First-principles data

When the reaction Ge2H6(g) → GeH3* + GeH3* (dissociative adsorption; the two halves go to the two atoms of one dimer) at whichever two nearby dimer atoms give the lowest path (bare Ge and bare Ge) on biaxially strained (+1.5%) clean Ge(001)-(2×1) (2.64 nm² supercell) is calculated with transition-state theory on rev-vdW-DF2//r2SCAN+rVV10 (remark: r2SCAN+rVV10 missed its lab check on barriers; a lower path may exist), the log10 of the gas-surface reaction rate in s⁻¹ per free site at a reactant gas pressure of 1 Torr and 300 °C is -0.2, the log10 of the gas-surface reaction rate in s⁻¹ per free site at a reactant gas pressure of 1 Torr and 400 °C is 0.1, the log10 of the gas-surface reaction rate in s⁻¹ per free site at a reactant gas pressure of 1 Torr and 500 °C is 0.4, the log10 of the rate constant in s⁻¹ from the adsorbed state at 300 °C is 6.7, the log10 of the rate constant in s⁻¹ from the adsorbed state at 400 °C is 7.6 and the log10 of the rate constant in s⁻¹ from the adsorbed state at 500 °C is 8.3. We ran HSE06 on r2SCAN geometries on an O atom (bonded to 2 Ga and 1 Zn; 3.63 Å from the defect) at an O vacancy holding one H (charge -1; as H on metal; the missing O was bonded to 2 In, 1 Ga and 1 Zn; nearest metals In at 1.9 Å, Ga at 1.9 Å, Zn at 2.0 Å, In at 2.7 Å and Ga at 3.6 Å) in amorphous InGaZnO4 (cooled at 270 K/ps) (remark: such values missed their lab check; a learned potential made the glass; it may ionize in a larger cell; metals trap two of the electrons, and in HSE06 such forms are almost never as stable as charge +1) and found that its ¹⁷O quadrupole coupling constant (C_Q) is 4.89 MHz. We ran r2SCAN+rVV10 on AlCl3 adsorbed on SiOCH model surface of methylated a-SiO2 (2.8 Si-CH3/nm², 1.4 OH/nm²) (surface cell area 1.45 nm²) (remark: one patch of a glass that a learned potential made; the slab may have a lower form) and found that its change in the cell's dipole moment on adsorption (positive if its positive end points outward) is -0.51 e Å, its ΔZPE for adsorption is 0.05 eV and its harmonic adsorption entropy at 250 °C and 1 bar is -170 J/(mol K). We ran r2SCAN+rVV10//rev-vdW-DF2 on CH3CH2CH3 adsorbed on Si-terminated ZrSi2(021) (axes c < a < b) (remark: the same calculation in rev-vdW-DF2 missed its lab check on binding energies) and found that its free energy of adsorption with harmonic vibrational contributions at 200 °C and 10 Pa is 0.77 eV, its free energy of adsorption with harmonic vibrational contributions at 300 °C and 10 Pa is 0.99 eV and its free energy of adsorption with harmonic vibrational contributions at 400 °C and 10 Pa is 1.20 eV. We ran DD-PBE0 on O_i defect in amorphous In-Ga-Zn oxide, cation ratio In:Ga:Zn = 2:1:1 (at a site where it rests at charge 0 as a peroxide ion, with O bonded to Zn at 2.09 Å, Zn at 2.13 Å, In at 2.36 Å, and O bonded to Ga at 1.95 Å, Zn at 2.08 Å, In at 2.36 Å, Fermi level at the conduction band minimum, against ½O2) (remark: a learned potential made the glass; not checked against measurements, and a related check on crystals missed; a single hole may be bound too weakly; one site in one model; includes a lasting rearrangement of the glass) and found that its ΔE_f (charge -1) is 0.09 eV. When an O atom (bonded to 1 In, 1 Ga and 1 Zn at 1.83 to 2.12 Å) in a-InGaZnO (In:Ga:Zn = 1:1:2) (sample 3, generated by quenching, no defect introduced) is calculated with DFT-r2SCAN (remark: such values missed their lab check; a learned potential made the glass), the ¹⁷O quadrupole coupling constant (C_Q) is 5.62 MHz and the EFG tensor asymmetry is 0.20. When an O atom (bonded to 4 Hf at 2.01 to 2.48 Å; 4.2 Å into the amorphous HfO2 from the electrode's outer plane) in a stack of amorphous HfO2 capacitor with Ti3AlC(001) electrodes is calculated with LAK ΔSCF on r2SCAN geometries (remark: atoms' shifts narrowly missed their lab check; one small model of the interface; the stack's own moments are left out; the shift's zero is unsure by a few tenths of an eV), the core-level shift (CLS) of O 1s from its mean binding energy in amorphous HfO2 between 3 and 5.5 Å from the metal is 0.17 eV. When the reaction Si-C + HCl → Si-Cl + H-C of one molecule with one Si-C bond in hydrogenated amorphous silicon carbonitride (SiCN:H) with 39% H (modelled as Si36N22C28H54) (at one 1.92 Å bond picked for a low transition state, with the attacked Si bonded to 2 N and 2 C, and the leaving C to 1 H and 3 Si at angles of 93°, 102° and 146° to the bond, in the product) is calculated with r2SCAN+rVV10 (remark: the glass is a bond-switching model), the interatomic distance from the attacked Si center to the leaving-group C is 3.11 Å, the Si(attacked)–Cl(molecule) distance is 2.10 Å, the d(Cl_molecule–H_transferred) is 4.01 Å and the separation between the departing carbon and the hydrogen being transferred is 1.10 Å. We ran DFT-r2SCAN on an extra Al atom in amorphous Hf41Si11N48 (relaxed from the largest voids, mean over sites) (remark: this method missed its lab check; a learned potential made the glass; single hops understate the barrier to diffusion) and found that its min E_m (single hop) is 1.18 eV and its E_sol at the saddle point of the easiest hop, referenced to bulk Al is 1.77 eV. When C on As's site next to interstitial H in zinc-blende AlAs (F-43m) (in its lowest form at each charge) is calculated with DD-r2SCAN (remark: not checked against measurements), the (0/2-) defect level above the top of the valence band is 1.72 eV, the pressure dependence of the (0/-2) level above E_V, d(E_T − E_V)/dP is -33 meV/GPa and the pressure coefficient of E_C − ε(0/-2) is 15 meV/GPa. When the etch step Cl2(g) → Cl (on 1 Hf and 1 O) + Cl (on 2 Hf) (Cl2 breaking its Cl-Cl bond) on m-HfO2(001), clean surface (1.06 nm² supercell) is calculated with r2SCAN+rVV10 (remark: the saddle covers only a later part of the step; the saddle may be that of another motion; the surface is metastable, as it has a lower form), the zero-point energy correction to the activation barrier, measured from the initial state of the path is -0.01 eV and the ZPE correction to the transition-state energy (vs. separated reactants) is 0.01 eV. When Y on Si's site in zinc-blende GeSi (F-43m) is calculated with DFT-HSE06 (remark: not checked against measurements), the maximum stable charge state, q_max is 1 e and the lowest stable charge state q is -1 e.